First-principles data

* MnFeTi2O6 (space group R3): HSE net magnetic moment 0.10 μB/atom
* Ge3TeSe2 (space group P3m1), temperature: 600, bands: hse06, carriers: electrons, doping: 19: AMSET without the carriers' screening of phonons (r²SCAN's bands fitted to HSE06's, with spin-orbit coupling) Seebeck coefficient with 10¹⁹ electrons per cm³ at 600 K by AMSET -308 μV/K, peak power factor with electrons at 600 K by AMSET 39.5 μW/(cm K²), peak power factor with electrons at 600 K by AMSET along the best axis 48.5 μW/(cm K²), ratio of the best axis's peak power factor with electrons at 600 K by AMSET to the worst axis's at that doping 1.4, peak figure of merit with electrons at 600 K for an assumed lattice 1.14